First-principles data

Sc$_{3}$HfPd$_{4}$ (R$\bar{3}$m, rhombohedral), $\mathrm{W_{Hf}}$, 1 out of 4
functional: r2SCAN meta-GGA
density of states within about 0.4 eV of the Fermi energy: 0.721 states/eV per atom

PuPt$_{2}$Si$_{2}$ (Cmme, orthorhombic), $\mathrm{Sb_{Si}}$ (4-fold site), 1 out of 12
functional: DFT (PBEsol)
remark: not the ground state
substitution energy E$_{sub}$: 1.56 eV

Ti$_{2}$Pd$_{2}$InGa (P$\bar{6}$m2, hexagonal), neutral $\mathrm{Va_{In}}$, 36 atoms per supercell
functional: DFT (PBEsol)
density of states within about 0.4 eV of the Fermi energy: 0.684 states/eV per atom

TiWCu (P4/nmm, tetragonal), (100) surface, 4.7 Å thick
functional: PET-OMat-S (machine-learned potential)
surface energy γ: 2.58 J/m^2

YAu$_{3}$ (Pmmn, orthorhombic), (001) surface, 5.1 Å thick
functional: DFT (PBEsol)
mean nearest-neighbour distance: 2.874 angstrom
slab thickness d between the centres of the outermost atoms: 3.174 angstrom
min. internuclear distance: 2.858 angstrom

ZrAu3 (Pmmn)
functional: r2SCAN meta-GGA
density of states within about 0.2 eV of the Fermi energy: 0.463 states/eV per atom

ordered Ge$_{0.625}$Si$_{0.375}$ (Amm2, orthorhombic), neutral $\mathrm{Si_{Ge}}$ (site 3 of 4), 48-atom cell, Ge-rich growth conditions
functional: r2SCAN meta-GGA
formation enthalpy: -0.03 eV

IrAu$_{2}$Zn$_{5}$ (I4/mmm, tetragonal), (100) surface, 6.0 Å thick
functional: SOGGA
density of states within about 0.2 eV of the Fermi energy: 0.293 states/eV per atom

half-Heusler YbPdBi, (110) surface, 7.0 Å thick
functional: HSE06 hybrid DFT
density of states within about 0.2 eV of the Fermi energy: 0.750 states/eV per atom

Ni$_{6}$Au$_{2}$Sn$_{4}$BiSb (P1, triclinic)
functional: r2SCAN meta-GGA
calculated band gap: 0.00 eV

W$_{2}$MoVO$_{8}$, (010)-cut slab, ca. 10 Å thick, in the ordered crystal's own setting
functional: DFT (PBEsol)
remark: doubtful
cell length a: 5.536 angstrom
length of lattice vector b: 6.764 angstrom
mean nearest-neighbour distance: 1.935 angstrom
vertical distance between the top and bottom atoms: 9.762 angstrom

La$_{4}$RhGa$_{3}$ (Pmm2, orthorhombic), $\mathrm{Sc_{La}}$ (next to 7 Ga), 1 out of 16
functional: HSE06 hybrid DFT
density of states within about 0.4 eV of the Fermi energy: 0.705 states/eV per atom

Mg$_{2}$PtAl (P6$_{3}$/mmc, hexagonal), (0001) surface, 12.9 Å thick
functional: HSE06 hybrid DFT
remark: doubtful
E$_{vac}$ − E$_{F}$: 3.02 eV

InFeF3 (Pm-3m), Hg substituting for In, 1 in 8
functional: DFT (PBEsol)
density of states within about 0.4 eV of the Fermi energy: 0.655 states/eV per atom
spin polarization near E$_{F}$: -100 %
total spin magnetic moment of the cell: 33 μB
maximum atom-resolved spin moment: 3.623 μB

Cu2CdSnSSe3 (Cm), Te substituting for Se (site 2 of 2), 1 in 12
functional: r2SCAN meta-GGA
cell length a: 8.208 angstrom
length of lattice vector b: 8.224 angstrom
cell length c: 6.995 angstrom
average distance from the dopant site to its 4 nearest neighbors: 2.663 angstrom
relative change in mean atomic volume: 1.396 %

LaAg$_{5}$Zn$_{7}$ (C2, monoclinic), (100) surface, 4.6 Å thick
functional: r2SCAN meta-GGA
surface energy γ: 1.07 J/m^2